| Crystal | Space group | Case | Theory | Remark | Result |
|---|---|---|---|---|---|
| Al(N(CH3)2)2Br on Al-terminated D0_23 ZrAl3(110) | - | - | RPBE//rev-vdW-DF2 | the same calculation in rev-vdW-DF2 missed its lab check | adsorption energy E_ads (negative = bound) -1.50 eV; energy of formation from Al(s), HBr(g), CH4(g), NH3(g) and H2(g) 1.69 eV |
| reaction 2 Al(CH3CH(CH2)CH3)3(g) + Cu(acac)2(g) → CuAl2(s) + 3/2 CH3CHCHC(CH3)O(g) + 6 CH3C(CH2)CH3(g) + 5/2 CO(g) + 4 H2(g) | - | acac: acetylacetonate | RPBE//rev-vdW-DF2 | this method missed its lab check, putting depositions too far uphill | electronic energy change of the reaction, ΔE 4.62 eV; thermodynamic driving force as ΔG of reaction at 200 °C, each gas at 1 bar -4.57 eV; thermodynamic driving force as ΔG of reaction at 300 °C, each gas at 1 bar -6.21 eV; thermodynamic driving force as ΔG of reaction at 400 °C, each gas at 1 bar -7.85 eV |
| cubic In2O3 | - | (Mg_In + Si_In) complex, charge +1, spin 1/2, on the In site with 6 O at a mean 2.18 Å and the In site with 6 O at a mean 2.19 Å, about C1 symmetry, nucleus: In with 6 O at 2.13 to 2.34 Å, 2.13 Å from the atom with the most spin | PBEsol on HSE06 geometries | a lower, rearranged state exists | ¹¹⁵In nuclear quadrupole coupling constant 89.2 MHz; Voronoi atomic spin population ρ -0.008 electrons |
| ZrC | Fm-3m | Ti migration by the vacancy mechanism, on Zr's site, paired with a vacancy of Zr | optB86b-vdW on r²SCAN geometries | the same calculation in r2SCAN missed its lab check; a lower path may be missing | Q at fixed vacancy concentration 4.56 eV |
| hexagonal wurtzite Al0.67Sc0.33N(0001) slab between the Ti-terminated (111) surfaces of two TiN electrodes shorted together | - | 8 cation planes thick, ordered alloy with zigzag chains of the rarer cation, rock-salt TiN strained to fit the film, abrupt single-domain model, with 1/3 H added for each outermost cation at its top interface, at the bottom electrode | LDA on r²SCAN+rVV10 geometries | the same calculation in r2SCAN+rVV10 missed its lab check; the electrode is strained by up to 5.6%; includes any change in the interface's bonding | n-type SBH difference between polarization states (away from minus toward the electrode) -0.95 eV |
| anatase-type TiO2 containing 1 interstitial H and 1 Ti-site Dy for every 16 formula units | - | lowest-energy config. found, stress σ = 0, s.g. P1, ideal anatase axes a ≤ b | DFT (LDA) | not checked against measurements; functionals disagree on whether it's polar; the cell is polar, so this may be a frozen ferroelectric's response; includes local shifts around the defects | ionic dipole moment per unit volume from formal charges 1.3 μC/cm² |
| amorphous phase of In-Ga-Zn-O with 1:3:6 cation stoichiometry | - | O atom (neighbours Zn at 2.03 Å (which has 4 O), In at 2.08 Å (5 O), Zn at 2.09 Å (5 O), In at 2.20 Å (6 O)), sample 5, generated by quenching, no defect introduced, smeared by 1 eV, energy axis anchored to the peak position measured for ZnO | LAK with a full core hole on r²SCAN geometries | not checked against measurements; a learned potential made the glass | O K-edge absorption intensity at the top of peak 1 of 2 (as a cross section) 0.92 Mb; peak absorption cross section at the oxygen K edge (2nd peak out of 2) 0.71 Mb |
| H3O⁺-assisted cleavage of the Ge–N bond in GeF3-NH2 (a model cluster for the oxidized germanium nitride surface) by HF in water | - | extra explicit H2O: 3, etchant: 1 mol/L, preassociated, mechanism: associative | r²SCAN-D4/SMD//B3LYP-D4 | this method missed its lab check; in ωB97M-V/SMD it lies below a neighboring minimum, so is no barrier from that side | G(TS2) − G(separated reactants) for H transfer at 25 °C -20.7 kJ mol⁻¹ |
| In vacancy near where Al2O3 meets the cation-terminated (001) face of In0.5Ga0.5As | - | 9.3 Å into the In0.5Ga0.5As from interface 2, the lower cation-terminated (001) face of In0.5Ga0.5As against Al2O3, at a site bonded to 4 As | DFT-HSE06 | one site in one model; this method missed its lab check | 75As isotropic hyperfine interaction at the main spin-bearing atom, charge state -1 154.7 MHz |
| HF2⁻-mediated Al–N bond scission in the AlN model cluster Al(OH)2(H2O)-NHAl(OH)2(H2O) in water | - | with 3 extra explicit water molecules and 1 M etchant, route where the new group first attaches to the metal | ωB97M-V/C-PCM//B3LYP-D4 | this method missed its lab check; includes the metal's uptake of water; the metal may hold too few waters; forms with a further bridge, which can be much lower, were left out | ΔG‡(TS1) vs. separated reactants (Al–F formation, 25 °C) 8.2 kJ mol⁻¹; Gibbs free energy of the first intermediate (bond intact, new non-water ligand on the metal) relative to the separated reactants at 25 °C -45.8 kJ mol⁻¹; ΔG of TS2 vs. separated reactants (Al–F formation, 25 °C) -25.5 kJ mol⁻¹ |
| gaseous Mn(SiH3)(CO)5 | - | name: pentacarbonyl(silyl)manganese | binary-encounter-Bethe (BEB) theory on G0W0 levels//ωB97X-D3(BJ) | not checked against measurements | total ionisation cross section σ_ion for 10 eV electrons 0.248 Å²; total ionisation cross section σ_ion for 12 eV electrons 0.895 Å²; total ionisation cross section σ_ion for 15 eV electrons 2.40 Å²; total ionisation cross section σ_ion for 20 eV electrons 6.42 Å²; total ionisation cross section σ_ion for 30 eV electrons 13.7 Å²; total ionisation cross section σ_ion for 50 eV electrons 20.2 Å² |
| α-cristobalite SiO2(101) with 4.9 single silanols per nm² | - | reaction O-Zr(C5H5)(OH)2* + H2O → O-Zr(OH)3* + CpH (co-reactant's ligand exchange; following O-H* + ZrCp(NMe2)3 → O-Zr(C5H5)(NMe2)2* + HNMe2 and then O-Zr(C5H5)(NMe2)2* + H2O → O-Zr(C5H5)(NMe2)(OH)* + HNMe2 and then O-Zr(C5H5)(NMe2)(OH)* + H2O → O-Zr(C5H5)(OH)2* + HNMe2; the grafted Zr is bonded to one O of the surface), 1.63 nm² cell | transition-state theory on HSE06-D3(BJ)//r²SCAN+rVV10 with a ωB97M-V cluster correction | r2SCAN+rVV10 missed its lab check on barriers; a higher saddle may lie on the way; a lower path may exist | base-10 logarithm of the forward reaction rate constant (s⁻¹) from the adsorbed complex at 300 °C 3.3; base-10 logarithm of the forward reaction rate constant (s⁻¹) from the adsorbed complex at 400 °C 4.7 |